{"formula": "Si-N cleavage by aqueous HF/HCl in a Si(CH3)2(NH2)-NHSiH3 cluster representing SiCN", "case": "associative reaction path, 1 M etchant as a preformed complex, 3 added explicit waters", "xc": "ωB97M-V/SMD//B3LYP-D4", "remark": "this method missed its lab check; ωB97M-V's Si-N barriers are far below those from measured etch rates", "Gibbs free energy barrier at 25 °C (largest rise from the reactants or any preceding minimum) [kJ/mol]": 33.9, "log10(k_Eyring/s⁻¹) per bond at 25 °C with 1 mol/L pre-associated etchant": 6.9}
{"formula": "aqueous reaction of H3PO4 with Si(OH)3–NH2 (a molecular model of silicon nitride) to cleave the Si–N linkage", "case": "no added explicit water, 1 mol L⁻¹ etchant, associative reaction path", "xc": "r²SCAN-D4/SMD//B3LYP-D4", "remark": "this method missed its lab check; ωB97M-V's Si-N barriers are far below those from measured etch rates", "Gibbs free energy barrier at 25 °C (largest rise from the reactants or any preceding minimum) [kJ/mol]": 23.6, "log10 of the per-bond transition state theory rate in s⁻¹ at 25 °C in 1 M etchant": 8.7}
{"formula": "aqueous-phase attack of the HF2⁻ ion that cleaves the Si–N bond of Si(NH2)2F-NHSiH3 (a cluster representing silicon nitride)", "case": "microsolvated by 6 extra waters, 1 mol/L etchant, associative route, not the most favorable path found", "xc": "ωB97M-V/SMD//B3LYP-D4", "remark": "this method missed its lab check; ωB97M-V's Si-N barriers are far below those from measured etch rates", "Gibbs free energy barrier at 25 °C (largest rise from the reactants or any preceding minimum) [kJ/mol]": 68.2}
{"formula": "the aqueous cleavage of the Si-N bond of Si(CH3)(OH)2-NHSiH3 (a cluster model of SiCN) by H2F3⁻", "case": "3 further explicit waters, etchant at 1 mol/L, associative path", "xc": "ωB97M-V/C-PCM//B3LYP-D4", "remark": "this method missed its lab check; ωB97M-V's Si-N barriers are far below those from measured etch rates", "Gibbs free energy barrier at 25 °C (largest rise from the reactants or any preceding minimum) [kJ/mol]": 66.9, "log10 of the per-bond transition state theory rate in s⁻¹ at 25 °C in 1 M etchant": 1.1}
{"formula": "Si–Si bond rupture in aqueous medium with F⁻ as the etching species (silicon represented by the cluster SiH(SiH3)2–SiH3)", "case": "extra explicit H2O: 6, etchant: 1 mol/L, pathway: direct, no adduct", "xc": "PBE0-D3(BJ)/SMD//B3LYP-D4", "remark": "this method missed its lab check", "Gibbs free energy barrier at 25 °C (largest rise from the reactants or any preceding minimum) [kJ/mol]": 123.3, "log10 of the per-bond transition state theory rate in s⁻¹ at 25 °C in 1 M etchant": -8.8}
{"formula": "the aqueous cleavage of the Si-N bond of SiF3-NHSi(CH3)3 (a cluster model of SiCN) by F⁻", "case": "3 further explicit waters, etchant at 1 mol/L, an alternative to the lowest path found, associative path", "xc": "LC-ωPBE-D3(BJ)/SMD//B3LYP-D4", "remark": "this method missed its lab check; ωB97M-V's Si-N barriers are far below those from measured etch rates", "Gibbs free energy barrier at 25 °C (largest rise from the reactants or any preceding minimum) [kJ/mol]": 58.1}
{"formula": "the aqueous cleavage of the Si-N bond of Si(NH2)2F-NHSiH3 (a cluster model of silicon nitride) by H2PO4⁻", "case": "3 further explicit waters, etchant at 1 mol/L, associative path", "xc": "PBE0-D3(BJ)/SMD//B3LYP-D4", "remark": "this method missed its lab check; probably overstates the barrier, as another protonated group would leave first; rough, as its top isn't a saddle; B3LYP-D4 and ωB97M-V disagree, so the saddle may be misplaced; ωB97M-V's Si-N barriers are far below those from measured etch rates", "Gibbs energy of activation at 25 °C taken as the largest increase from the reactants or any preceding minimum on or off the reaction path [kJ/mol]": 62.2, "log10 of the per-bond transition state theory rate in s⁻¹ at 25 °C in 1 M etchant": 1.9}
{"formula": "hydrolysis of the Si–O bond in the SiO2 cluster model Si(OH)3-OSi(OH)3 by H2O in aqueous solution", "case": "microsolvated by 6 additional waters, in pure water, associative channel", "xc": "ωB97M-V/SMD//B3LYP-D4", "remark": "this method missed its lab check", "Gibbs free energy barrier at 25 °C (largest rise from the reactants or any preceding minimum) [kJ/mol]": 76.7, "log₁₀(k_TST/s⁻¹) per bond (pure H₂O, 25 °C)": -0.6}
{"formula": "reaction in which Br2 in water oxidizes the zinc–tellurium bond of the ZnTe model cluster Zn(OH)(H2O)2-TeH", "case": "3 additional explicit water molecules, 1 M etchant, stepwise oxidation", "xc": "ωB97M-V/C-PCM//B3LYP-D4", "remark": "this method missed its lab check; the metal has fewer neighbors than in many solids, so may react far more easily than its film; the metal may hold too few waters; ωB97M-V's barriers on metals are below measured ones", "Gibbs free energy barrier at 25 °C (largest rise from the reactants or any preceding minimum) [kJ/mol]": 6.1, "log10 of the per-bond transition state theory rate in s⁻¹ at 25 °C in 1 M etchant": 11.7}
{"formula": "the aqueous cleavage of the Si-N bond of Si(CH3)(OH)2-NHSiH3 (a cluster model of SiCN) by HF2⁻ with NH4⁺", "case": "3 further explicit waters, etchant at 1 mol/L, its parts already together, an alternative to the lowest path found, associative path", "xc": "r²SCAN-D4/SMD//B3LYP-D4", "remark": "this method missed its lab check; ωB97M-V's Si-N barriers are far below those from measured etch rates", "Gibbs free energy barrier at 25 °C (largest rise from the reactants or any preceding minimum) [kJ/mol]": 60.0}
{"formula": "Sc–O bond cleavage by H3PO4 in the scandium silicate cluster model Sc(OH)2(H2O)-OSi(OH)3 in aqueous solution", "case": "extra explicit waters: 3, etchant: 1 M, path: new group binds to the metal first", "xc": "LC-ωPBE-D3(BJ)/SMD//B3LYP-D4", "remark": "this method missed its lab check; the metal has fewer neighbors than in many solids, so may react far more easily than its film; the metal may hold too few waters; ωB97M-V's barriers on metals are below measured ones; forms with a further bridge, which can be much lower, were left out", "Gibbs free energy barrier at 25 °C (largest rise from the reactants or any preceding minimum) [kJ/mol]": 49.9, "log10 of the per-bond transition state theory rate in s⁻¹ at 25 °C in 1 M etchant": 4.0}
{"formula": "Si–O bond-breaking reaction of the OH⁻ anion with the gallium silicate cluster SiF3-OGa(OH)2(H2O) in water", "case": "microsolvated by 3 extra waters, 1 mol/L etchant, associative route, not the most favorable path found", "xc": "ωB97M-V/C-PCM//B3LYP-D4", "remark": "this method missed its lab check; the metal has fewer neighbors than in many solids, so may react far more easily than its film; the metal may hold too few waters; forms with a further bridge, which can be much lower, were left out", "Gibbs free energy barrier at 25 °C (largest rise from the reactants or any preceding minimum) [kJ/mol]": 36.8}
{"formula": "the aqueous oxidation of the Si-H bond of Si(OH)3-H by H2SO5", "case": "3 further explicit waters, etchant at 1 mol/L, its parts already together, multistep oxidation", "xc": "ωB97M-V/SMD//B3LYP-D4", "remark": "this method missed its lab check", "Gibbs free energy barrier at 25 °C (largest rise from the reactants or any preceding minimum) [kJ/mol]": 100.1, "log10(k_Eyring/s⁻¹) per bond at 25 °C with 1 mol/L pre-associated etchant": -4.7}
{"formula": "breaking of the Si-O bond by H2O attack on Si(CH3)3-OH (a molecular model of low-k organosilicate) in aqueous media", "case": "microsolvated by 3 additional waters, in pure water, direct adduct-free channel", "xc": "ωB97M-V/SMD//B3LYP-D4", "remark": "this method missed its lab check", "Gibbs free energy barrier at 25 °C (largest rise from the reactants or any preceding minimum) [kJ/mol]": 155.2, "log₁₀(k_TST/s⁻¹) per bond (pure H₂O, 25 °C)": -14.4}
{"formula": "wet-etch step in which aqueous HF2⁻ cleaves SiH(OH)2-H at the Si-H bond", "case": "microsolvated by 3 extra waters, 1 mol/L etchant, associative route", "xc": "LC-ωPBE-D3(BJ)/SMD//B3LYP-D4", "remark": "this method missed its lab check", "Gibbs free energy barrier at 25 °C (largest rise from the reactants or any preceding minimum) [kJ/mol]": 60.8, "log10 of the per-bond transition state theory rate in s⁻¹ at 25 °C in 1 M etchant": 2.1}
{"formula": "aqueous oxidation of the Si-Si bond of SiH(OH)-SiH2 in the ring SiH(OH)(SiH2)3 (a cluster model of amorphous silicon) by H2O2", "case": "3 additional explicit water molecules, 1 M etchant, stepwise oxidation", "xc": "ωB97M-V/SMD//B3LYP-D4", "remark": "this method missed its lab check", "Gibbs free energy barrier at 25 °C (largest rise from the reactants or any preceding minimum) [kJ/mol]": 79.8, "log10 of the per-bond transition state theory rate in s⁻¹ at 25 °C in 1 M etchant": -1.2, "log10 of the dilute-limit bimolecular TST rate constant per bond in M⁻¹ s⁻¹ at 25 °C": -1.2}
{"formula": "cleavage of the Ge–Si bond by aqueous OH⁻ in the GeH2(SiH3)-SiH3 cluster model of SiGe", "case": "microsolvated by 4 extra waters, 1 mol/L etchant, associative route, not the most favorable path found", "xc": "LC-ωPBE-D3(BJ)/SMD//B3LYP-D4", "remark": "this method missed its lab check; ωB97M-V's barriers for Ge and SiGe are far above those from measured etch rates", "Gibbs free energy barrier at 25 °C (largest rise from the reactants or any preceding minimum) [kJ/mol]": 129.9}
{"formula": "aqueous-phase Si–N bond scission by F⁻/NH4⁺ in the SiN_x model cluster Si(NHSiH3)2(NH2)-NHSiH3", "case": "associative reaction path, 1 M etchant as a preformed complex, 3 added explicit waters", "xc": "LC-ωPBE-D3(BJ)/SMD//B3LYP-D4", "remark": "this method missed its lab check; probably overstates the barrier, as another protonated group would leave first; ωB97M-V's Si-N barriers are far below those from measured etch rates", "Gibbs free energy barrier at 25 °C (largest rise from the reactants or any preceding minimum) [kJ/mol]": 54.0, "log10(k_Eyring/s⁻¹) per bond at 25 °C with 1 mol/L pre-associated etchant": 3.3}
{"formula": "aqueous cleavage of the Si-O bond of SiF-O at a corner of the cube Si8O12, whose other corners bear H (a cluster model of SiO2) by acid hydrolysis with H3O⁺", "case": "microsolvated by 3 extra waters, 1 mol/L etchant, associative route", "xc": "PBE0-D3(BJ)/SMD//B3LYP-D4", "remark": "this method missed its lab check; probably too high, as the hydronium must stay beside the bond", "Gibbs free energy barrier at 25 °C (largest rise from the reactants or any preceding minimum) [kJ/mol]": 106.6, "log10 of the per-bond transition state theory rate in s⁻¹ at 25 °C in 1 M etchant": -5.9}
{"formula": "Si–H bond oxidation in SiH(OH)2-H by aqueous peracetic acid (PAA)", "case": "3 addl. explicit H2O, 1 M etchant, alt. path (not lowest found), stepwise oxidation", "xc": "DLPNO-CCSD(T)/CBS//B3LYP-D4 plus ωB97M-V/SMD solvation", "remark": "this method missed its lab check", "Gibbs free energy barrier at 25 °C (largest rise from the reactants or any preceding minimum) [kJ/mol]": 95.8}
{"formula": "NH3-aided aqueous reaction of water with the SiGe model cluster SiH(GeH3)2-GeH3 that breaks the Si–Ge bond", "case": "extra explicit H2O: 3, etchant: 1 mol/L, pathway: direct, no adduct", "xc": "PBE0-D3(BJ)/SMD//B3LYP-D4", "remark": "this method missed its lab check; ωB97M-V's barriers for Ge and SiGe are far above those from measured etch rates", "Gibbs free energy barrier at 25 °C (largest rise from the reactants or any preceding minimum) [kJ/mol]": 76.1, "log10 of the per-bond transition state theory rate in s⁻¹ at 25 °C in 1 M etchant": -0.5}
{"formula": "cleavage of the Si–O bond by aqueous HF2⁻ in the Si(OH)3-OSi(OH)2F cluster model of SiO2", "case": "microsolvated by 3 extra waters, 1 mol/L etchant, associative route, not the most favorable path found", "xc": "PBE0-D3(BJ)/SMD//B3LYP-D4", "remark": "this method missed its lab check", "Gibbs free energy barrier at 25 °C (largest rise from the reactants or any preceding minimum) [kJ/mol]": 57.1}
{"formula": "reaction Si(OH)3-SiH2BH3⁻ + HF2⁻ in water that cleaves the Si-Si bond (cluster model of B-doped silicon)", "case": "microsolvated by 3 extra waters, 1 mol/L etchant, associative route", "xc": "PBE0-D3(BJ)/SMD//B3LYP-D4", "remark": "this method missed its lab check; continuum solvation is poor at so high a charge", "Gibbs free energy barrier at 25 °C (largest rise from the reactants or any preceding minimum) [kJ/mol]": 122.9, "log10 of the per-bond transition state theory rate in s⁻¹ at 25 °C in 1 M etchant": -8.7}
{"formula": "AlCl2(H2O)-NHAl(OH)2(H2O) + H2O2(aq) Al-N bond-cleavage step without O-O scission, on a cluster model of AlN", "case": "extra explicit waters: 3, etchant: 1 M, path: new group binds to the metal first", "xc": "PBE0-D3(BJ)/SMD//B3LYP-D4", "remark": "this method missed its lab check; the metal has fewer neighbors than in many solids, so may react far more easily than its film; the metal may hold too few waters; ωB97M-V's barriers on metals are below measured ones; forms with a further bridge, which can be much lower, were left out", "Gibbs free energy barrier at 25 °C (largest rise from the reactants or any preceding minimum) [kJ/mol]": 81.5, "log10 of the per-bond transition state theory rate in s⁻¹ at 25 °C in 1 M etchant": -1.5}
{"formula": "Ge-Ge oxidation step for SiGe in aqueous H2O2 (cluster model: Ge(SiH3)2(OH)-GeH3)", "case": "3 additional explicit water molecules, 1 M etchant, single-step oxidation", "xc": "LC-ωPBE-D3(BJ)/SMD//B3LYP-D4", "remark": "this method missed its lab check; ωB97M-V's barriers for Ge and SiGe are far above those from measured etch rates", "Gibbs free energy barrier at 25 °C (largest rise from the reactants or any preceding minimum) [kJ/mol]": 169.3, "log10 of the per-bond transition state theory rate in s⁻¹ at 25 °C in 1 M etchant": -16.9}
{"formula": "the aqueous cleavage of the Si-C bond of SiF3-CH2NH2 (a cluster model of a low-k film, as made or after a plasma) by F⁻", "case": "3 further explicit waters, etchant at 1 mol/L, associative path", "xc": "r²SCAN-D4/SMD//B3LYP-D4", "remark": "this method missed its lab check", "Gibbs free energy barrier at 25 °C (largest rise from the reactants or any preceding minimum) [kJ/mol]": 108.1, "log10 of the per-bond transition state theory rate in s⁻¹ at 25 °C in 1 M etchant": -6.1}
{"formula": "aqueous-phase attack of the HF2⁻ ion that cleaves the Si–N bond of Si(NH2)3-NH2 (a cluster representing silicon nitride)", "case": "microsolvated by 2 extra waters, 1 mol/L etchant, associative route, not the most favorable path found", "xc": "DLPNO-CCSD(T)/CBS//B3LYP-D4 plus ωB97M-V/SMD solvation", "remark": "this method missed its lab check; ωB97M-V's Si-N barriers are far below those from measured etch rates", "Gibbs free energy barrier at 25 °C (largest rise from the reactants or any preceding minimum) [kJ/mol]": 53.1}
{"formula": "the aqueous cleavage of the Si-F bond of Si(SiH3)3-F (a cluster model of silicon after a halogen's etch) by water", "case": "no further explicit waters, etchant at 1 mol/L, direct path with no adduct", "xc": "LC-ωPBE-D3(BJ)/SMD//B3LYP-D4", "remark": "this method missed its lab check", "Gibbs free energy barrier at 25 °C (largest rise from the reactants or any preceding minimum) [kJ/mol]": 129.3, "log₁₀(k_TST/s⁻¹) per bond (pure H₂O, 25 °C)": -9.9}
{"formula": "wet-etch step in which aqueous OH⁻ and N(CH3)4⁺ together break the Si-N bond of the SiCN model Si(CH2SiH3)(OH)2-NHSiH3", "case": "3 extra explicit H2O, [preassociated etchant] = 1 M, associative alternative to the lowest-energy path found", "xc": "ωB97M-V/SMD//B3LYP-D4", "remark": "this method missed its lab check; ωB97M-V's Si-N barriers are far below those from measured etch rates", "Gibbs free energy barrier at 25 °C (largest rise from the reactants or any preceding minimum) [kJ/mol]": 71.0}
{"formula": "cleavage of the Ge–O bond by aqueous HF2⁻ in the GeH(SiH3)2-OH cluster model of SiGe", "case": "microsolvated by 3 extra waters, 1 mol/L etchant, associative route", "xc": "r²SCAN-D4/SMD//B3LYP-D4", "remark": "this method missed its lab check", "Gibbs free energy barrier at 25 °C (largest rise from the reactants or any preceding minimum) [kJ/mol]": 46.4, "log10 of the per-bond transition state theory rate in s⁻¹ at 25 °C in 1 M etchant": 4.7}
{"formula": "Si–N bond cleavage in water of the SiRN model cluster Si(SiH3)3–NHSiH3 by OH⁻", "case": "microsolvated by 3 extra waters, 1 mol/L etchant, associative route", "xc": "ωB97M-V/C-PCM//B3LYP-D4", "remark": "this method missed its lab check; ωB97M-V's Si-N barriers are far below those from measured etch rates", "Gibbs free energy barrier at 25 °C (largest rise from the reactants or any preceding minimum) [kJ/mol]": 60.7, "log10 of the per-bond transition state theory rate in s⁻¹ at 25 °C in 1 M etchant": 2.2}
{"formula": "aqueous-phase attack of the H2PO4⁻ ion that cleaves the Si–N bond of SiH(OH)2-NHSiH3 (a cluster representing silicon nitride)", "case": "microsolvated by 3 extra waters, 1 mol/L etchant, associative route", "xc": "LC-ωPBE-D3(BJ)/SMD//B3LYP-D4", "remark": "this method missed its lab check; ωB97M-V's Si-N barriers are far below those from measured etch rates", "Gibbs free energy barrier at 25 °C (largest rise from the reactants or any preceding minimum) [kJ/mol]": 54.8, "log10 of the per-bond transition state theory rate in s⁻¹ at 25 °C in 1 M etchant": 3.2}